At the r²SCAN+rVV10 level, CaH2S2 in P-3m1, #164 shows a volume of 19.0 Å³/atom.
According to CHGNet 0.3.0 (machine-learned potential), Sc6Ru4FeCo in P4/mmm (+2% uniaxial strain along [100]) has a volume of 16.3 Å³/atom.